First-principles data

tetragonal TaTi4C4 [I4/m] by PBEsol => lowest Γ-point phonon frequency excluding acoustic modes (imaginary reported as negative) 145.2 1/cm
ZnCd2Se3 [P3m1], -1% uniaxial strain along [0001] by PBEsol => lowest Γ-point phonon frequency excluding acoustic modes (imaginary reported as negative) 22.69 1/cm
GaBP2 [R3m] by PBEsol => lowest Γ-point phonon frequency excluding acoustic modes (imaginary reported as negative) 122.2 1/cm
Cu2ZrP2 [P-3m1], +4.5% uniaxial strain along [0001] by HSE06 => lowest Γ-point phonon frequency excluding acoustic modes (imaginary reported as negative) 109.8 1/cm
tetragonal ScY2Zn [P4/mmm] by PBEsol => lowest Γ-point phonon frequency excluding acoustic modes (imaginary reported as negative) 99.84 1/cm, ab-plane electron-phonon resistivity at 300 K 62.39 μΩ cm, phonon resistivity ρ_ph parallel to c at T = 300 K 133.1 μΩ cm, EPC constant λ 0.630, conduction-electron mean free path at 300 K 2.221 nm
MgCdHg2Te4 [P3m1] by r²SCAN => lowest Γ-point phonon frequency excluding acoustic modes (imaginary reported as negative) 17.57 1/cm, Tr(κ_L)/3 at 300 K 1.239 W/(m K), lattice contribution to the thermal conductivity normal to the c axis at 300 K 1.430 W/(m K), phonon thermal conductivity along the c-axis at 300 K 0.857 W/(m K), mean phonon thermal conductivity κ_ph at 300 K, excluding phonon-isotope scattering 1.251 W/(m K)
monoclinic Zn6TeS4Se [Cm] by PBEsol => lowest Γ-point phonon frequency excluding acoustic modes (imaginary reported as negative) 58.10 1/cm, mean electronic dielectric constant ε_∞ 6.771, direction-averaged n(0) 2.602
tetragonal ScLi2BS4 [I-4] by PBEsol => lowest Γ-point phonon frequency excluding acoustic modes (imaginary reported as negative) 101.7 1/cm, mean electronic dielectric constant ε_∞ 5.269, direction-averaged n(0) 2.295, refractive index difference n_e − n_o 0.060
trigonal CdNaRbF6 [P312], +3% [11-20]/[0001] shear strain by CHGNet 0.3.0 (machine-learned potential) => lowest Γ-point phonon frequency excluding acoustic modes (imaginary reported as negative) 19.41 1/cm
InAl4P4Sb [R3m], +3% uniaxial strain along [11-20], other dimensions held by PBEsol => lowest Γ-point phonon frequency excluding acoustic modes (imaginary reported as negative) 40.32 1/cm
NbPd4 [I4/m], -1% biaxial strain in the (001) plane by PET-OMat-S (machine-learned potential) => lowest Γ-point phonon frequency excluding acoustic modes (imaginary reported as negative) 130.2 1/cm
Sc2C [P-3m1] by WC => lowest Γ-point phonon frequency excluding acoustic modes (imaginary reported as negative) 209.2 1/cm
cubic TaAu3Te4 [P-43m] by r²SCAN => lowest Γ-point phonon frequency excluding acoustic modes (imaginary reported as negative) 34.36 1/cm, Tr(κ_L)/3 at 300 K 1.664 W/(m K), mean phonon thermal conductivity κ_ph at 300 K, excluding phonon-isotope scattering 1.667 W/(m K)
orthorhombic Ga2InSb3 [Imm2] by AM05 => lowest Γ-point phonon frequency excluding acoustic modes (imaginary reported as negative) 47.10 1/cm
tetragonal TaLiNa2S4 [P-42m], +2% [100] uniaxial strain, lateral dimensions fixed by r²SCAN => lowest Γ-point phonon frequency excluding acoustic modes (imaginary reported as negative) 46.74 1/cm
tetragonal CuMgTeF [P4/nmm] by PET-MAD-S 1.6 (machine-learned potential) => lowest Γ-point phonon frequency excluding acoustic modes (imaginary reported as negative) 42.41 1/cm
Cu3As [P6322] by r²SCAN => lowest Γ-point phonon frequency excluding acoustic modes (imaginary reported as negative) -51.96 1/cm
cubic ZnHf3 [Pm-3m] by WC => lowest Γ-point phonon frequency excluding acoustic modes (imaginary reported as negative) 126.8 1/cm
cubic AlCu2Ti [Fm-3m], (001)-plane biaxial strain: -1.6% by EAM (force field) => lowest Γ-point phonon frequency excluding acoustic modes (imaginary reported as negative) 149.6 1/cm
tetragonal In2CdGeN4 [I-42m] by PBEsol => lowest Γ-point phonon frequency excluding acoustic modes (imaginary reported as negative) 112.5 1/cm, Tr(κ_L)/3 at 300 K 35.39 W/(m K), lattice contribution to the thermal conductivity normal to the c axis at 300 K 36.77 W/(m K), phonon thermal conductivity along the c-axis at 300 K 32.61 W/(m K), mean phonon thermal conductivity κ_ph at 300 K, excluding phonon-isotope scattering 37.37 W/(m K)
rhombohedral TaNaN2 [R-3m] by PET-OMAD-S (machine-learned potential) => lowest Γ-point phonon frequency excluding acoustic modes (imaginary reported as negative) -79.52 1/cm
trigonal YLiSTe [P3m1] by HSE06 => lowest Γ-point phonon frequency excluding acoustic modes (imaginary reported as negative) 99.45 1/cm
rhombohedral PbCd4S4Se [R3m], same cell size and shape as Cd4HgS4Se by r²SCAN => lowest Γ-point phonon frequency excluding acoustic modes (imaginary reported as negative) -29.53 1/cm
rhombohedral ordered Si0.25Ge0.75 [R3m], (0001)-plane biaxial strain: -3% by MACE-MPA-0 (machine-learned potential) => lowest Γ-point phonon frequency excluding acoustic modes (imaginary reported as negative) 56.27 1/cm
tetragonal Zn2AuCaSi [I4mm], uniaxially strained by -3.6% along [100] by PBEsol => lowest Γ-point phonon frequency excluding acoustic modes (imaginary reported as negative) 89.50 1/cm
trigonal PtLaAsO6 [P312] by HSE06 => lowest Γ-point phonon frequency excluding acoustic modes (imaginary reported as negative) 117.0 1/cm
zhangpeishanite (BaFCl), +1.2% [001]/[110] shear strain by HSE12s => lowest Γ-point phonon frequency excluding acoustic modes (imaginary reported as negative) 81.64 1/cm
tetragonal Ru2YGeSi [I4mm] by HSE12+SOC => lowest Γ-point phonon frequency excluding acoustic modes (imaginary reported as negative) 131.2 1/cm
Mn2OsC6As6 [P-31m] by PBEsol => lowest Γ-point phonon frequency excluding acoustic modes (imaginary reported as negative) 23.37 1/cm
monoclinic Au5Ge [C2/m] by HSE06 (remark: doubtful: it relaxed to a cell whose proportions differ from the given one's by over 8%) => lowest Γ-point phonon frequency excluding acoustic modes (imaginary reported as negative) 27.04 1/cm
monoclinic AuCs4HCl2 [P2/m], uniaxially strained by +1.5% along [010] by PET-MAD-S 1.6 (machine-learned potential) => lowest Γ-point phonon frequency excluding acoustic modes (imaginary reported as negative) 24.17 1/cm
BaSrLa2Ag8 [Immm] by r²SCAN => lowest Γ-point phonon frequency excluding acoustic modes (imaginary reported as negative) 28.06 1/cm